Simulation summary

delafossite CuGaO2 (R-3m) was studied in PBEsol (remark: doubtful), where its lattice thermal conductivity across the c axis at 300 K equals 21.99 W/(m K) and its lattice thermal conductivity along the c axis at 300 K equals 41.44 W/(m K).